Calculated properties

HSE06 on r2SCAN+rVV10 geometries gives a free-standing (011) film of 8 cation layers cut from polar orthorhombic (Pca21) HfO2 (polar axis c, at -1.5% biaxial strain, with 1 × (OH⁻ added on the positive face and H⁺ added on the negative face) per 36 Å² cell) (remark: not checked against measurements) a surface energy (mean of both faces, relative to the equally strained crystal and free H2O at 0 K) of 1.11 J/m^2, an energy relative to the bulk monoclinic (P21/c) phase without strain and free H2O at 0 K of 404.5 meV per cation and an energy of the bulk counterpart under the same strain above the strain-free bulk P21/c phase of 93.6 meV per cation.

rev-vdW-DF2 predicts that an adlayer of chd on Rh(211) (1.78 nm² cell, chd: 1,3-cyclohexadiene) has a work function at a coverage of 0.6 per nm² of 4.63 eV, an average Bader charge per adsorbate at a coverage of 0.6 nm⁻² of -0.03 e, a work function at a coverage of 1.1 per nm² of 4.32 eV, an average Bader charge per adsorbate at a coverage of 1.1 nm⁻² of -0.08 e, a work function at a coverage of 1.7 per nm² of 4.05 eV and an average Bader charge per adsorbate at a coverage of 1.7 nm⁻² of -0.12 e.

PBEsol on rescaled r2SCAN geometries gives the V_Sc–He complex in ScAl₃ in Pm3̄m, no. 221 (He adjacent to 12 Al, incl. Sc vacancy formation, μ_He from He(g), μ_Sc from pure Sc) (remark: not checked against measurements) an energy of solution ΔE_sol (ZPE not included) of 3.15 eV and a ΔE_sol (with r2SCAN ZPE correction) of 3.22 eV.

HSE06 (partly with r2SCAN force constants) + T-matrix and Boltzmann transport predicts that hydrogen in an interstitial position in ZnO (charge state +1, free-carrier scattering neglected, defect concentration 1 × 10²⁰ cm⁻³, T = 300 K, RTA) (remark: the same calculation in r2SCAN missed its lab check on dopants that give free carriers; the defect's scattering is probably a little low; rough, as an atom is too loosely held to be harmonic) has a cut-off frequency below which phonon modes account for 50% of the lattice heat conduction of 2.3 THz and a MFP below which phonons contribute 50% of the lattice thermal conductivity of 83 nm.

PBEsol ΔSCF on r2SCAN+rVV10 geometries predicts that a surface W atom (bonded to 10 W, and to Hf of the adsorbate; level with the adsorbate-free surface's top heavy atom) beside intact adsorbed HfCl4 on clean W(110) surface (θ = 0.88 nm⁻²) (remark: its lab check passed, but had no case like this) has a W 4f7/2 BE (vs. EF, one-point calibration to experiment) of 30.86 eV and a ΔBE(W 4f7/2) vs. the substrate peak of -0.53 eV.

RPBE ΔSCF on r2SCAN+rVV10 geometries gives an N atom (bonded to 2 N, and to Ir of the surface) of intact adsorbed benzotriazole on Ir(111) slab with a p(2×2) array of O adatoms in threefold fcc positions (¼ monolayer) (θ = 0.98 nm⁻²) (remark: its lab check passed, but had no case like this) a N 1s BE (vs. EF, one-point calibration to experiment) of 400.68 eV.

one-shot HSE06 on r2SCAN+rVV10 orbitals and geometries gives an unsupported (100) slab of rutile TiO₂ (space group P42/mnm) containing 6 cation layers (double-sided adsorption, 3 HCl per side per (2×2) cell of 54 Å²) (remark: not checked against measurements; these methods wrongly put other TiO2 phases below rutile) a formation energy from bulk rutile (P42/mnm) and free HCl molecules at 0 K of 63.5 meV per cation.

LAK on r2SCAN geometries gives an In atom (with a share of the trapped electrons; neighbours O at 2.09, 2.22, 2.32 and 2.33 Å; nearest metal Zn at 2.49 Å; 3.37 Å from the defect) at interstitial H (charge -1; as a hydroxyl; nearest metals Ga at 2.3 Å, Zn at 2.5 Å, Zn at 2.6 Å, In at 3.0 Å and Zn at 3.1 Å) in melt-quenched amorphous InGaZnO₄ (quench rate 3 K/ps) (remark: such values missed their lab check, which had only other elements; a learned potential made the glass; it may ionize in a larger cell; metals trap two of the electrons, and in HSE06 such forms are almost never as stable as charge +1) a C_Q (e²qQ/h) of ¹¹⁵In of -505 MHz and a quadrupolar asymmetry parameter ηQ of 0.46.

HISS predicts that interstitial H near the interface of amorphous Al2O3 on amorphous InGa3Zn2O8 (0.6 Å into the amorphous InGa3Zn2O8 from interface 1, bonded to 1 O at charge +1, bonded to 1 Ga + 1 Zn at charge -1) (remark: one site in one model; shallow levels aren't counted) has a thermodynamically stable charge state for all Fermi levels in the gap of amorphous InGa₃Zn₂O₈ of 1 e.

CCSD(T)//ωB97X-D3(BJ) gives the gas-phase ion-pair formation e⁻ + Si(OMe)2 → Si(OMe)⁺ + OCH3⁻ + e⁻ (remark: not checked against measurements) a thermodynamic threshold energy at 0 K of 9.50 eV.

HSE06 hybrid DFT gives free-standing hexagonal BN monolayer with one N atom replaced by SH a q at EF = E_VBM + Eg/2 of 0.00 e and a unique stable charge state of 0.00 e.

one-shot HSE06 on r2SCAN+rVV10 orbitals and geometries predicts that a freestanding ZrO₂ thin film with (111) surfaces and 5 cation layers derived from the cubic P4̄3m structure (at +3% biaxial strain, bare, held to its symmetry) (remark: not checked against measurements; keeps its phase only while its symmetry is held) has a surface energy (mean of both faces, relative to the equally strained crystal) of 1.31 J/m^2 and a total energy minus that of the strain-free bulk P21/c structure of 574.0 meV per cation.

rev-vdW-DF2//PBE0-D3(BJ) predicts that the gas-phase reaction Ti(C6H6)2 → Ti(C6H6) + C6H6 (remark: not checked against measurements; a ground state's spin is unsure) has a ΔH_rxn at 298 K of 327.4 kJ mol⁻¹.

rev-vdW-DF2 predicts that c-CH₂CH₂CH₂CHCHCH/Ni(111) has a minimum bond length from adsorbed-species carbon to surface nickel of 1.99 angstrom and a longest C-C bond length in the adsorbate of 1.52 angstrom.

CCSD(T)//PBE0-D3(BJ) predicts that the gas-phase reaction Si2H6 → SiH3SiH + H2 (remark: the same calculation in ωB97M-V missed its lab check on main-group barriers; the saddle lies below the separated products) has an Eyring activation enthalpy at 298 K (single step) of 215.9 kJ mol⁻¹.

RPBE on r2SCAN+rVV10 geometries predicts that Cr adatom on freestanding h-BN (monolayer) with a four-atom pore, made by removing one N and its three neighbours, with each of the 6 rim atoms capped by a single H (remark: not checked against measurements) has a penetration barrier through the sheet from the landing site of 1.17 eV.

HSE06 on r2SCAN geometries gives an O atom (bonded to 1 In and 2 Ga at 1.81 to 2.31 Å) in amorphous In-Ga mixed oxide with a molar In-to-Ga ratio of 3:1 (defect-free, melt-quenched sample 3) (remark: such values missed their lab check; a learned potential made the glass) a C_Q(¹⁷O) of 6.27 MHz.

ωB97M-V//ωB97X-D3(BJ) gives the reaction AsFBr(g) + e⁻ → AsBr⁺(g) + F⁻(g) + e⁻ (remark: not checked against measurements) a thermodynamic threshold energy at 0 K of 9.69 eV.

r2SCAN + Landauer transport gives the hcp Ru(0001) / Al-terminated Cmmm Al2Ti(001) junction (listed from the bottom up, matched at 15:4 surface cells, strained by up to 1.8%, each crystal's close-packed rows turned from the last one's by 13°) (remark: this method missed its lab check on sharp joins of pure metals; an idealized interface) an area-normalized resistance of 3.78 fΩ m², a mean probability of electron backscattering into the lower Ru for incidence from that side of 89.3 %, a mean electron reflection probability for incidence from the upper Al₂Ti of 47.0 % and an area-normalised Landauer conductance, G/A of 0.1803 ×10¹⁵ S/m².

r2SCAN+rVV10 predicts that pseudomorphic Ni on bare MgO(100) (3 monolayers) has a surface work function of 4.44 eV, a minimum interatomic distance between the first monolayer and substrate O of 2.01 angstrom, a Bader charge per atom in the first layer of 0.03 e, an abs(μ_spin) per atom (Hirshfeld, top layer) of 0.74 μB and a first moment of the top layer's d-projected DOS relative to EF of -1.36 eV.

CCSD(T)//ωB97X-D3(BJ) predicts that gaseous MeOH (name: methanol) has a vertical ionization energy of 11.09 eV and an adiabatic ionization energy of 10.81 eV.

HSE06 ΔSCF on r2SCAN geometries gives Zr on Si's site next to a vacancy of Si in α-quartz SiO2 in P3221 (charge 0, atom: Zr with 6 O at 1.91 to 2.79 Å, part of the defect) (remark: such values missed their lab check, which had only other elements) a Zr 3d XPS chemical shift vs. Zr on the Si site (q = 0) of 0.52 eV.

PBEsol on r2SCAN+rVV10 geometries gives F in place of O at the head-to-tail 90° domain wall on (101) in tetragonal PbTiO3 (charge +1, defect at (0, 0.5, 0.5) of the non-polar parent's cell, one defect per 89 Å² of wall) (remark: not checked against measurements; the periodic cell distorts the wall's potential step; uncorrected for its images' field, which can attract the wall) a defect-to-DW binding energy (positive means attraction) of 0.029 eV and an abs(E_domain 1 − E_domain 2) of the defect of 0.031 eV.

ωB97M-V/SMD//B3LYP-D4 predicts that the intermediate in the aqueous cleavage of the Si-O bond of Si(CH=CH2)(OH)2-OSiH3 (a cluster model of a low-k film or a silane's monolayer) by HF2⁻ (3 further explicit waters, etchant at 1 mol/L, associative path; at this point: adduct) has a Si-O Wiberg bond order (bond to the leaving group) of 0.56, an IAO partial charge of the central Si of 1.78 e, a net atomic charge of the leaving O from IAO population analysis of -1.04 e and a Wiberg index of the Si–F bond just formed of 0.41.